Calculated properties

The reaction BH3(g) → BH2* + H* (dissociative adsorption) at the two atoms of one dimer (bare Ge and bare Ge) on clean Si0.5Ge0.5(001)-(2×1) with ain-plane = a_Si (ε = −2.0%) (2.36 nm² surface cell) was studied in r2SCAN+rVV10 (remark: one random arrangement of the alloy), where its length of the new B-Ge bond in the product equals 1.97 Å and its length of the new H-Ge bond in the product equals 1.54 Å.
Within r2SCAN+rVV10, the reaction BH3(g) → BH2* + H* (dissociative adsorption; BH2 goes to the Ge atom and H to the Ga atom) at the two atoms of one dimer (bare Ge and bare Ga) on 2×1-reconstructed clean Ge(001) (2.56 nm² surface cell) is found to have a length of the new B-Ge bond in the product of 1.96 Å and a length of the new H-Ga bond in the product of 1.56 Å.
The reaction BH3(g) → BH2* + H* (dissociative adsorption) at the two atoms of one dimer (bare Ge and bare Ge) on biaxially strained (+1.5%) clean Ge(001)-(2×1) (2.64 nm² surface cell) was studied in r2SCAN+rVV10 (remark: other bonds change too), where its length of the new B-Ge bond in the product equals 1.99 Å and its length of the new H-Ge bond in the product equals 1.55 Å.